Calculated properties

Task: estimate the PBE0-D3(BJ) result for the gas-phase reaction Rh(acac)3 + NH3 → Rh(NH2)(acac)2 + Hacac (acac: acetylacetonato).
Answer: magnitude of the transition state's imaginary frequency 314 cm-1, N-H distance in the transition state (breaking bond) 1.662 Å, Rh-O distance in the transition state (breaking bond) 2.106 Å, O-H distance in the transition state (forming bond) 1.050 Å and Rh-N distance in the transition state (forming bond) 1.985 Å

Q: What does harmonic transition-state theory on RPBE//rev-vdW-DF2 give for the dissociation step *Al(CH3)Cl → *AlCl + *CH3 on the (110) facet of W (remark: the barrier may be far too high, as the path may not begin at the reactant's lowest pose)?
A: The log10 of the backward rate constant in s⁻¹ (300 °C, per site at unit coverages) is 6.1.

Task: estimate the r²SCAN+rVV10 result for an O atom (bonded to H and C) of gaseous 2-dimethylaminoethanol (Hdmae) (isolated gas-phase molecule).
Answer: bond length O-H 0.97 Å and bond length O-C 1.41 Å

Task: estimate the r²SCAN on r²SCAN+rVV10 geometries result for the reaction Si-OH + HF → Si-F + H2O of one molecule with one Si-OH bond in amorphous SiO2 with one OH group to six Si (modelled as Si36O75H6) (at the bond with the lowest transition state found) (remark: barely checked against measurements; the glass is a bond-switching model; probably about 0.2 eV too low, to judge by coupled cluster on molecules).
Answer: activation barrier (from the molecule's lowest state beside the bond) 0.93 eV

Q: What does r2SCAN give for a Ga atom (bonded to 4 O; 2.73 Å from the defect) at interstitial H (charge -1; as a hydroxyl; nearest metals Zn at 2.4 Å, Zn at 2.4 Å, In at 2.7 Å, In at 2.7 Å and Ga at 2.7 Å) in a-In–Ga–Zn–O with cation ratio In:Ga:Zn = 5:1:3 (remark: such values missed their lab check; a learned potential made the glass; it may ionize in a larger cell; metals trap two of the electrons, and in HSE06 such forms are almost never as stable as charge +1; the sign means little, as η is near 1)?
A: The quadrupole coupling C_Q of ⁷¹Ga is 13.9 MHz and the field-gradient asymmetry η is 0.91.

Q: What does r²SCAN+rVV10 give for wurtzite Al0.75Sc0.25N:Ca (18.8% of cation sites) with compensating N vacancies (6.25% of N sites) (cell and ions relaxed to zero stress, single Al27Sc12Ca9N45 SQS cell)?
A: The mean Bader charge of Al is 2.47 e, the mean Bader charge of Ca is 1.43 e, the mean Bader charge of Sc is 1.88 e and the mean Bader charge of N is -2.27 e.

Task: estimate the transition-state theory on r²SCAN+rVV10 result for the reaction F* + BuSH → SBu* + HF (BuSH = butanethiol) on amorphous Si3N4 with F and NH surface densities of 4.3 and 4.3 nm⁻², respectively (surface cell area 1.16 nm², p = 10 Pa) (remark: not checked against measurements; its edge-sharing tetrahedra may be unusually reactive; one patch of a glass that a learned potential made; the slab has a lower form).
Answer: Arrhenius activation energy of desorption of the gaseous product (250 °C) 0.37 eV, log10 of the prefactor of desorption of the gaseous product in s⁻¹ (250 °C) 15.0 and log10 of the rate constant of desorption of the gaseous product in s⁻¹ (250 °C) 11.4

Q: What does PBEsol give for a (001) superlattice of rock-salt MgO and BeO (7 and 1 cation planes in turn, stress-free, space group P21, pseudocubic axes a ≤ b) (remark: the same calculation in PBEsol on the r2SCAN+rVV10 structure missed its lab check; functionals give different space groups)?
A: The optical permittivity along a is 3.18, the optical permittivity along b is 3.18 and the optical permittivity along c is 3.22.

Task: estimate the HSE06 ΔSCF result for a Ga atom (bonded to 1 H at 1.65 Å and 3 O at 1.79 to 1.89 Å; bonded to the added H; 0.6 Å into the amorphous InGa3Zn2O8 from the interface) at an O vacancy with added 2 H (charge +2; 0.9 Å into the amorphous InGa3Zn2O8 from the interface) in a stack of non-crystalline Al2O3 layer over a non-crystalline InGa3Zn2O8 underlayer (remark: atoms' shifts narrowly missed their lab check; one small model of the interface; includes a wider rearrangement of the stack).
Answer: core-level Ga 2p binding-energy shift (relative to the same atom without the defect) 0.59 eV

Q: What does r²SCAN-D4//ωB97X-D3(BJ) give for the gas-phase dissociative electron attachment e⁻ + HfH2Cl2 → HfHCl2⁻ + H (remark: not checked against measurements)?
A: The thermochemical threshold energy at 0 K is 2.16 eV.

Q: What does LC-ωPBE-D3(BJ)/SMD//B3LYP-D4 give for the rupture of the B–O linkage in [B(OH)F2-OSiH3]⁻, a molecular cluster model of borosilicate glass, on reaction with OH⁻ under aqueous conditions (3 additional explicit water molecules, 1 M etchant, dissociative pathway) (remark: this method missed its lab check; continuum solvation is poor at so high a charge)?
A: The Gibbs energy barrier at 25 °C (largest rise from the reactants or any minimum reached first) is 103.7 kJ/mol and the log10 of the Eyring rate per bond in s⁻¹ (25 °C, 1 mol/L of etchant) is -5.4.

Q: What does ωB97M-V//r²SCAN+rVV10 give for pyrrole adsorbed on amorphous HfO2 with 6.7 OH per nm² (non-dissociative adsorption, θ = 0.84 nm⁻²) (remark: not checked against measurements; one small patch, and a learned potential made the glass)?
A: The adsorption energy (negative if bound) is -0.97 eV.